Calculated properties

At the HSE06 level, an O vacancy near the interface of amorphous HfO2 on amorphous SiO2 (5.5 Å into the amorphous HfO2 from interface 1, total charge +2, reaction: H in the O vacancy + H on a nearby anion → the vacancy + H2) (remark: one path at one site in one model; not checked against measurements) shows a forward reaction barrier of 1.05 eV.

At the r2SCAN level, Ag2Te2O7 [#74] (r2SCAN-relaxed structure, a < c < b) (remark: its Fermi surface is small, so slight doping could change this greatly; it has a gap, or nearly one, in some functional, so may be no metal) shows a ballistic-limit conductance per cross-sectional area, current crossing the (001) plane of 0.0195 ×10¹⁵ S/m², a ballistic-limit conductance per cross-sectional area, current crossing the (100) plane of 0.0264 ×10¹⁵ S/m², a ballistic-limit conductance per cross-sectional area, current crossing the (010) plane of 0.0327 ×10¹⁵ S/m², a ballistic-limit conductance per cross-sectional area, current crossing the (110) plane of 0.0274 ×10¹⁵ S/m², a ballistic-limit conductance per cross-sectional area, current crossing the (101) plane of 0.0245 ×10¹⁵ S/m² and a ballistic-limit conductance per cross-sectional area, current crossing the (011) plane of 0.0252 ×10¹⁵ S/m².

According to r2SCAN, Sn on Hf's site next to interstitial N in monoclinic HfO2 [P21/c] (charge +2, C1 symmetry, local vibrational mode: the 2nd highest of 2, an asymmetric O-N-O stretch) (remark: its lab check passed, but had no case like this) has a harmonic frequency ω of 926 cm⁻¹ and a harmonic frequency ω with nitrogen-15 substituted for the defect's nitrogen-14 atom of 906 cm⁻¹.

At the CCSD(T)//PBE0-D3(BJ) level, the gas-phase reaction SiF3(NMe2) → SiF3 + NMe2 (remark: not checked against measurements) shows a DH_298 (bond dissociation enthalpy) of 447.0 kJ/mol.

At the transition-state theory on r²SCAN+rVV10 level, the reaction GeH4(g) → GeH3* + H* (dissociative adsorption) at the two atoms of one dimer (bare Si and bare Si) on bare Si(001)-2×1 surface with one As atom buried just below the reaction site (cell cross-section 2.36 nm² parallel to the surface) (remark: this method missed its lab check on barriers) shows a log10 of the reaction rate per free site in s⁻¹ from the gas at 1 Torr and 400 °C of 2.4, a log10 of the reaction rate per free site in s⁻¹ from the gas at 1 Torr and 600 °C of 2.6, a log10 of the reaction rate per free site in s⁻¹ from the gas at 1 Torr and 800 °C of 2.7, a log10 of the reaction rate per free site in s⁻¹ from the gas at 1 Torr and 1000 °C of 2.8, a log10 k_ads→TS (k in s⁻¹) at 400 °C of 9.4 and a log10 k_ads→TS (k in s⁻¹) at 600 °C of 10.1.

At the RPBE-D3//r²SCAN+rVV10 level, H2/wz-ZnO(10-10), hydroxylated (terminal OH: 3.0 nm⁻², bridging OH: 3.0 nm⁻², H2O: 3.0 nm⁻²) (molecular adsorption, coverage 0.75 nm⁻²) (remark: not checked against measurements) shows a ΔE_ads (negative means binding) of -0.12 eV.

At the HSE06-D3(BJ)//r²SCAN+rVV10 level, the reaction O-H* + MoF6 → O-MoF5* + HF at a full inhibitor layer of trimethoxy(propyl)silane (bound by Si(nPr)(OMe)3 + H* → SiC5H13O2* + CH4O; 2.8 per nm²) on amorphous SiO2 with 4.1 OH per nm² (1.45 nm² cell) (remark: not checked against measurements; one patch of a glass that a learned potential made; the slab has a lower form) shows an apparent activation energy relative to the separated reactants of 2.25 eV, an activation barrier relative to the adsorbed state of 2.53 eV, a reaction energy to the adsorbed products, relative to the separated reactants of 1.97 eV and an E(separated products) − E(separated reactants) of 1.38 eV.

At the PBEsol level, P at an interstitial site in 3C-carborundum (charge state +5) shows a P–C interatomic distance (2 closest C neighbours) of 1.76 angstrom, a stretching force constant between phosphorus and each of its 2 nearest carbon atoms of 14.4 eV/Å², a distance from P to each of its 3rd to 4th closest C neighbors of 1.90 angstrom, a radial force constant per pair for the 3rd to 4th shortest P–C distances of 4.9 eV/Å², a minimum phosphorus–silicon separation r_min of 2.40 angstrom and a radial force constant of the shortest P–Si pair of 8.6 eV/Å².

According to PBEsol, rock-salt MgO with 1 Be for Mg in 16 formula units ((111) film at -2% biaxial strain, space group Cm, pseudocubic axes a ≤ b ≤ c) (remark: the same calculation in r2SCAN+rVV10 missed its lab check; r2SCAN+rVV10 missed a lab check of how strain shifts anatase's soft mode) has a soft TO mode frequency for E ∥ a of 407 cm⁻¹, a b-axis soft-mode frequency of 407 cm⁻¹, a soft-mode frequency ω_s in the c direction of 369 cm⁻¹, a soft-mode fraction of the ionic dielectric constant along a of 0.10, a proportion of the ionic dielectric response along b arising from the soft phonon of 0.10 and a fractional soft-mode contribution to ε_ion along c of 0.14.

According to RPBE//rev-vdW-DF2, BO* dissociation to B* and O* on the Al/Co-terminated CoAl(110) surface has an E_TS − E_IS, with the adsorbed reactant as initial state of 1.70 eV.

According to optB88-vdW//rev-vdW-DF2, the (110) surface of Pt2Si [I4/mmm] (outer planes as cut: Si/Pt2/Si/Pt2 at depths of 0.0/1.4/2.8/4.2 Å, axes: 4.0 × 4.0 × 6.0 Å) (remark: not checked against measurements) has a γ_surf (at mid-range chemical potentials) of 1.8 J/m².

At the rev-vdW-DF2 on r²SCAN+rVV10 geometries level, the reaction Al-O + H2O → Al-OH + H-O of one molecule with one Al-O bond in Zr2Al2O7 (amorphous) (for a representative 1.81 Å bond between the Al under attack (bound to 5 O) and the leaving-group O (bound to 1 Al and 2 Zr, at 112° and 133° to the bond)) (remark: barely checked against measurements; a learned potential made the glass; other bonds change too; probably about 0.2 eV too low, to judge by coupled cluster on molecules; the search is unsure in glasses with a metal; includes the molecule's move from another atom, where it may react more easily; the attacked bond doesn't fully break; a higher saddle may lie on the way) shows an energy barrier relative to the most stable pre-reaction complex at the bond of 0.37 eV.